According to r2SCAN ΔSCF on r2SCAN+rVV10 geometries, a surface Ru atom (bonded to 6 Al and 4 Ru, and to O of the adsorbate; level with the adsorbate-free surface's top heavy atom; one of 4 alike) beside reacted O2 (split into 2 × O (on Al and Ru)) on clean RuAl(110) surface (adsorbed at a surface density of 1.00 × 10¹⁴ per cm²) (remark: its lab check passed, but had no case like this; other products may be lower) has an E<sub>B</sub>(Ru 3d5/2) − E<sub>B</sub>(substrate Ru 3d5/2) of -0.08 eV, a Ru 3d5/2 CLS in the initial-state approximation, relative to the substrate peak of 0.05 eV and a final-state contribution to the Ru 3d5/2 core-level shift relative to the substrate peak of -0.13 eV.